Computed values

NiCl2(10-14), reaction Ni(PF3)2* + 2 Cl* → Ni vacancy + NiCl2(PF3)2(g) at a top Ni atom (originally bonded to 5 Cl), 1.44 nm² cell by rev-vdW-DF2//r2SCAN+rVV10 (remark: not checked against measurements; another spin state is close in energy) -> desorption energy of the etch product 1.08 eV
bare monoclinic HfO2(-111), reaction Hf(acac)4* + 4 H* (on O) → Hf vacancy holding 4 H + Hf(acac)4(g) at a top Hf atom (originally bonded to 6 O), 1.31 nm² cell by ωB97M-V//r2SCAN+rVV10 (remark: not checked against measurements; a state may be metastable; crowded by its periodic images) -> desorption energy of the etch product 3.97 eV
amorphous Al2O3 with an unpassivated surface, reaction Al(OCH3)3* + 3 H* (on O) → Al vacancy holding 3 H + Al(OCH3)3(g) at a top Al atom (originally bonded to 3 O), cell area 1.11 nm² by HSE06-D3(BJ)//r2SCAN+rVV10 (remark: not checked against measurements; one patch of a glass that a learned potential made) -> desorption energy of the etch product 4.27 eV
MgCl2(10-14), reaction Mg(THF)2* + 2 Cl* → Mg vacancy + MgCl2(THF)2(g) at a top Mg atom (originally bonded to 5 Cl), 1.56 nm² cell by r2SCAN+rVV10 (remark: not checked against measurements; a state may be metastable) -> desorption energy of the etch product 2.48 eV